Computed values

We ran PBEsol on rescaled r2SCAN geometries on the Cu_Ru-O_i pair in RuAl (ruthenium monoaluminide) (space group Pm-3m, #221) (CsCl type structure, 108-site supercell, 3.72 Å apart, sharing 1 host neighbour, O beside 2 Al and 4 Ru) (remark: not checked against measurements; the interaction reaches far, so further shells and periodic images may matter) and found that its binding energy of the complex (positive if association is favoured) is -0.130 eV. We ran RPBE on rescaled r2SCAN geometries on the Ta_Mo-O_i pair in Mo (molybdenum) (space group Im-3m, #229) (108-site supercell, 2.12 Å apart, sharing 2 host neighbours, O beside 3 Mo) (remark: not checked against measurements) and found that its binding energy of the complex (positive if association is favoured) is 0.267 eV. We ran r2SCAN meta-GGA on the Cu-B pair (Cu on Ru's site and interstitial B) in Ru (space group P63/mmc) (96-site supercell, 3.31 Å apart, sharing 3 host neighbours, B beside 6 Ru) (remark: not checked against measurements) and found that its binding energy of the complex (positive if association is favoured) is 0.122 eV. When the Co_Al-N_i pair in Al (aluminium) (space group Fm-3m, #225) (108-site supercell) is calculated with PBEsol on rescaled r2SCAN geometries (remark: not checked against measurements; may not be converged with the k-mesh), the binding energy of the lowest-energy configuration found (positive = attractive) is 0.023 eV. When the substitutional Co-P pair (both on Cu sites) in Cu (copper) (space group Fm-3m, #225) (108-site supercell) is calculated with PBEsol on rescaled r2SCAN geometries (remark: the same calculation in r2SCAN missed its lab check on indium's pairs in Cu and Ag), the binding energy of the lowest-energy configuration found (positive = attractive) is 0.233 eV.